DFT results

α-Al2O3 (R-3c), Si on Al's site next to interstitial H, charge +1, spin 1/2, about C1 symmetry, nucleus: Al with 6 O at 1.87 to 2.00 Å and 1 H at 1.91 Å, 1.91 Å from the atom with the most spin / hybrid DFT (HSE06) (remark: this charge is never the stable one; the isotropic part lacks core polarization) / principal ²⁷Al hyperfine value (smallest in size): -19.5 MHz / principal ²⁷Al hyperfine value (middle in size): -30.1 MHz / principal ²⁷Al hyperfine value (largest in size): -30.2 MHz
AlN, C incorporated on the Al sublattice, charge 0, spin 1/2, about Cs symmetry, nucleus: Al with 4 N at 1.85 to 1.99 Å, 3.06 Å from the atom with the most spin, mean of 2 alike / hybrid DFT (HSE06) (remark: the isotropic part lacks core polarization) / principal ²⁷Al hyperfine value (smallest in size): 13.1 MHz / principal ²⁷Al hyperfine value (middle in size): 13.6 MHz / principal ²⁷Al hyperfine value (largest in size): 17.6 MHz